First-principles data

thermal atomic layer deposition of TiSi2 from TiF4 and then SiH3CH3 on the silicon-terminated C54-TiSi2(111) surface, doses: 10 Pa for 2 s then 100 Pa for 10 s, with 5 s purges by a mean-field microkinetic model on r2SCAN+rVV10//rev-vdW-DF2 (worse than guessing on published processes) (remark: this model missed its lab check; some by-products' volatility is assumed; saturation is unsure, as dense layers rebuild the surface; no growth of TiSi2, with solid C favoured; that may be false, as this functional puts deposition too far uphill; the outcome rests on a by-product's vapour pressure, which is very unsure) -> net areal density of Si atoms added per cycle at 400 °C 0.00 atoms/nm², net areal density of Ti atoms added per cycle at 400 °C 0.00 atoms/nm²
thermal ALD of TaSi2 on Si-terminated TaSi2(10-12) from TaCl5, then SiHCl3, then H2, doses: 10 Pa for 2 s then 100 Pa for 10 s then 100 Pa for 10 s, with 5 s purges by a mean-field microkinetic model on optB88-vdW//rev-vdW-DF2 (worse than guessing on published processes) (remark: this model missed its lab check; some by-products' volatility is assumed; saturation is unsure, as dense layers rebuild the surface; no growth of TaSi2, with solid TaCl4 favoured; that may be false, as this functional puts deposition too far uphill; not yet steady) -> net areal density of Si atoms added per cycle at 100 °C -0.020 atoms/nm², net areal density of Ta atoms added per cycle at 100 °C 0.00 atoms/nm²